Computed values

According to GGA-PBE, a neutral vacancy on the Ge sublattice (V(Ge)) in tetragonal Si2CGe in P-4m2, #115 (32-atom simulation cell) has a density of states within about 0.4 eV of the Fermi level of 0.144 states/eV per atom.
According to HSE06 hybrid DFT, a tetragonal ordered In0.5Al0.5N(110) slab in I-42d, #122 (slab thickness = 4.9 Å) has a theoretical band gap of 1.87 eV. Experiment gives In0.5Al0.5N (alloy, wurtzite, P63mc) an optical gap of 2.56 eV (film, sputtered on sapphire, degenerate n-type 10^20-10^21 cm-3, Burstein-Moss shifted).
At the optB88-vdW level, a NaCl-type AlAs(001) slab (slab thickness = 13.1 Å) (remark: doubtful) shows a density of states at the Fermi level of 0.387 states/eV per atom.
At the GGA-PBE level, an orthorhombic Ni2AlSb(110) slab in Pmm2, #25 (slab thickness = 4.8 Å) shows a surface energy of 0.60 J/m².
According to GGA-PBEsol, orthorhombic Sr3HfTaNbO9 in Amm2, #38 has a formation energy of -3.14 eV per atom.
According to r²SCAN+D3(BJ), N incorporated on the O sublattice (N(O)) (3-fold site) in orthorhombic ScHO2 in Cmc21, #36 (12.5% N doping) (remark: doubtful) has a largest spin moment on one atom of 0.582 μB.
At the GGA-PBEsol level, Ta incorporated on the Ir sublattice (Ta(Ir)) in tetragonal IrO2 in P42/mnm, #136 (1 out of 8) shows a density of states within about 0.4 eV of the Fermi level of 0.399 states/eV per atom.
According to r2SCAN meta-GGA, orthorhombic W2MoN3 in Amm2, #38 has a lattice constant a of 2.878 Å, a lattice constant b of 2.862 Å and a lattice constant c of 14.88 Å.
At the HSEsol level, the (010) surface of In2GaAsP2 in Cc (18.5 Å film) shows an electron affinity of 3.94 eV.
According to vdW-DF2, a 2D sheet of CoCrCl6 has a magnetic moment of 0.38 μB per atom.
According to GGA-PBE, Br incorporated on the I sublattice (Br(I)) in double perovskite Ba2AgO6I (1 out of 4) has a theoretical widest gap near the Fermi level of 0.476 eV and a theoretical gap between filled and empty levels of 0.000 eV.
According to GGA-PBE, a NiAs-type PtSb(10-10) slab (slab thickness = 3.7 Å) has a mean distance to the nearest neighbour of 2.721 Å, a distance between the film's outermost nuclei of 2.020 Å and a shortest distance between two atoms of 2.721 Å.